Formula; Symmetry; System; Functional; Remark; Result; measured
KGaBiH; P3m1; -; HSE06; -; E_form -0.30 eV atom⁻¹; -
hexagonal CdSe; -; +1.2% uniaxial deformation along [1-100]; DD-r2SCANH; -; calculated minimum direct band gap 1.890 eV; unstrained CdSe (P63mc): band gap 1.74 eV (300 K)
Co₃PtPdNi₇; Pmmm; -; SevenNet-l3i5 (machine-learned potential); -; mean atomic volume 11.8 Å³ per atom; -
Pt₃Pd₄; R3; -; PET-OMat-S (machine-learned potential); -; mean atomic volume 15.4 Å³ per atom; -
CsAgS3; C2/c; +2% biaxial strain in the (001) plane; revM06; -; calculated bandgap 3.98 eV; -
Cu₂InGaO₄; R-3m; -; CAM-B3LYP; -; mean atomic volume 12.4 Å³ per atom; -
UCoSb; F-43m; -; BEEF-vdW; doubtful; mean atomic volume 21.5 Å³ per atom; -
HfZr₄Se₅Te₅; P3m1; -; r2SCAN+rVV10; -; mean atomic volume 28.3 Å³ per atom; -
Ca₃PdGa₃Ge₂; P-62m; -; r2SCAN; -; N(E) within ~0.2 eV of E_F 0.302 states/eV per atom; -
AgCuPS4; I-4; +0.75% biaxial strain in the (001) plane; MACE-MPA-0 (machine-learned potential); -; "E_strained − E_unstrained 0.126 meV per atom; average in-plane normal stress (+ tensile, − compressive) 0.113 GPa"; -
CaGe2O5; P-1; -; MGGAC; -; calculated minimum direct band gap 3.875 eV; -
Y₂Ir₄InGe₃; P-4m2; -; PBEsol; -; N(E) within ~0.2 eV of E_F 0.566 states/eV per atom; -
Ti₃Ta₂N₄; C2/m; at a pressure of 4 GPa; r2SCAN; -; "N(E) within ~0.2 eV of E_F 0.381 states/eV per atom; G_VRH 147.1 GPa; isotropic Young's modulus in the Voigt–Reuss–Hill (VRH) scheme 379.5 GPa; VRH Poisson's ratio 0.290; longitudinal acoustic velocity (polycrystalline average) 7.152 km s⁻¹; transverse sound velocity v_t of the polycrystalline aggregate 3.890 km s⁻¹"; -
Sc₂V₂AsP₃O₁₆; Cm; magnetic moments reversed on every other (001) plane; TASK; -; maximum site-projected spin moment 1.988 Bohr magnetons; -
CsTlCu₂Br₄; I222; -; PBEsol; -; E_form -0.85 eV atom⁻¹; -
La2Co2PbGe3Si2; Ima2; -; LDA; -; N(E) within ~0.4 eV of E_F 0.387 states/eV per atom; -